Calculated properties

r2SCAN meta-GGA predicts that Co2RhSi [Cmcm] has a mean atomic volume of 11.8 Å³/atom.